Simulation summary

PBEsol run on (010)-oriented BeZnSTe surface [Cm], 9.7 Å thin film finished: surface energy = 0.35 J m-2
PBEsol run on LuF3 [P-3m1], (10-10) surface, 13.4 Å film (remark: doubtful: it includes the strain energy of another functional's geometry) finished: surface energy = 0.33 J m-2
LDA run on (110)-oriented FeNi2 surface [I4/mmm], 8.9 Å thin film (remark: doubtful: it includes the strain energy of another functional's geometry) finished: surface energy = 2.89 J m-2
RPBE run on HfNi2Si2 [I4/mmm], (100) surface, 3.8 Å film (remark: doubtful: it includes the strain energy of another functional's geometry) finished: surface energy = 1.86 J m-2
r2SCAN run on (101)-oriented Sc2Co surface [I4/mcm], 4.2 Å thin film (remark: doubtful: it includes the strain energy of another functional's geometry) finished: surface energy = 1.34 J m-2
MACE-MPA-0+D3(BJ) (machine-learned potential) run on (10-10)-oriented AgRhO2 surface [P63/mmc], 5.3 Å thin film finished: surface energy = 1.12 J m-2
PW91 run on (11-20)-oriented B3As2Sb surface [P3m1], 5.2 Å thin film (remark: doubtful: it includes the strain energy of another functional's geometry) finished: surface energy = 1.25 J m-2
PET-OMat-S (machine-learned potential) run on (10-10)-oriented HfZrC2 surface [R-3m], 3.8 Å thin film finished: surface energy = 2.67 J m-2
PET-OMat-S (machine-learned potential) run on (10-10)-oriented Mg2PtSi surface [P63/mmc], 11.1 Å thin film finished: surface energy = 1.35 J m-2
r2SCAN+SOC run on (010)-oriented PtPdGeSi surface [Pmc21], 12.2 Å thin film (remark: doubtful: it includes the strain energy of another functional's geometry) finished: surface energy = 1.62 J m-2
PBE run on (110)-oriented Pb5Se4Te surface [C2/m], 8.2 Å thin film (remark: doubtful: it includes the strain energy of another functional's geometry) finished: surface energy = 0.32 J m-2
PBEsol run on (100)-oriented t-ZrO2 surface, 9.0 Å thin film finished: surface energy = 1.53 J m-2; vs expt.: ZrO2 (tetragonal, P42/nmc): mean surface energy 0.9 J/m² (nanostructure, surface enthalpy, nanocrystalline samples, area from XRD crystallite size, oxide melt solution calorimetry)
PBEsol run on (100)-oriented In3PAsSb surface [Imm2], 4.4 Å thin film finished: surface energy = 0.45 J m-2
optB88-vdW run on NiAl3 [Pnma], (010) surface, 7.3 Å film (remark: doubtful: it includes the strain energy of another functional's geometry) finished: surface energy = 1.67 J m-2
PBEsol run on (100)-oriented MoPt surface [Pmma], 9.0 Å thin film (remark: doubtful: it includes the strain energy of another functional's geometry) finished: surface energy = 2.81 J m-2
PBE run on (110)-oriented SnGeSe2 surface [Cmc21], 4.2 Å thin film finished: surface energy = 0.13 J m-2
MACE-MPA-0+D3(BJ) (machine-learned potential) run on SnMgO2 [P4/nmm], (100) surface, 6.2 Å film finished: surface energy = 1.03 J m-2
optB88-vdW run on (11-20)-oriented L11 NiCu surface, 7.4 Å thin film finished: surface energy = 2.54 J m-2
PBE run on (110)-oriented IrCo2Ni surface [Pmmm], 4.2 Å thin film (remark: not the ground state) finished: surface energy = 1.98 J m-2
WC run on (111)-oriented simple cubic Ge surface, 4.6 Å thin film finished: surface energy = 0.79 J m-2; vs expt.: Ge (Fd-3m): surface energy 1.06 J/m² ((111) face, near liquid nitrogen temperature)
SevenNet-l3i5 (machine-learned potential) run on (11-20)-oriented Ga2NP surface [R3m], 7.1 Å thin film finished: surface energy = 0.35 J m-2
PBE run on (110)-oriented AgCuZn2 surface [P4/mmm], 8.5 Å thin film finished: surface energy = 0.95 J m-2
PBE run on (010)-oriented TaNb2CN2 surface [Imm2], 4.4 Å thin film finished: surface energy = 1.24 J m-2
MACE-MPA-0 (machine-learned potential) run on (001)-oriented SnGeO4 surface [P2/c], 5.1 Å thin film finished: surface energy = 0.85 J m-2
EAM (force field) run on (111)-oriented Au surface, 21.6 Å thin film finished: surface energy = 0.79 J m-2; vs expt.: Au (Fm-3m): mean surface energy 1.35 J/m² (solid-vapor interface)
r2SCAN run on (0001)-oriented Fe2PtNi9 surface [P-3m1], 18.6 Å thin film (remark: doubtful: it includes the strain energy of another functional's geometry) finished: surface energy = 2.27 J m-2
SevenNet-l3i5 (machine-learned potential) run on (11-20)-oriented Ga2AsSb surface [P3m1], 10.6 Å thin film finished: surface energy = 0.41 J m-2
revPBE run on rock-salt TiC [Fm-3m], (001) surface, 12.9 Å film (remark: doubtful: it includes the strain energy of another functional's geometry) finished: surface energy = 1.47 J m-2; vs expt.: TiC (Fm-3m): mean surface energy 1.19 J/m² (polycrystal)
PBEsol run on (100)-oriented KLaHf2O6 surface [I-42m], 8.5 Å thin film finished: surface energy = 1.20 J m-2
MACE-MPA-0 (machine-learned potential) run on WMoGeSi3 [P4mm], (110) surface, 4.6 Å film finished: surface energy = 1.74 J m-2
PBE run on NaTl [Fd-3m], (001) surface, 5.8 Å film finished: surface energy = 0.37 J m-2
PET-OMat-S (machine-learned potential) run on epsilon-FeSi [P213], (001) surface, 6.6 Å film finished: surface energy = 2.20 J m-2